a-SiO2 with a surface OH coverage of 4.1 per nm², reaction O-H* + MoO2Cl2 → O-MoO2Cl* + HCl at a full inhibitor layer of butyl(dimethylamino)dimethylsilane (bound by SiMe2(nBu)(NMe2) + H* → SiC6H15* + C2H7N; 2.1 per nm²), 1.45 nm² supercell, gas pressure 10 Pa by transition-state theory on ωB97M-V//r2SCAN+rVV10 (remark: not checked against measurements; one patch of a glass that a learned potential made; the slab has a lower form; with estimated vibrations) => Arrhenius activation energy of the reaction from the adsorbed state at 400 °C 0.91 eV, log10 k_fwd (k_fwd in s⁻¹, adsorbed reactant) at 400 °C 5.5, log10 of the rate constant of the reverse reaction in s⁻¹ at 400 °C 9.8, log10 of the reactive uptake coefficient at 400 °C -7.8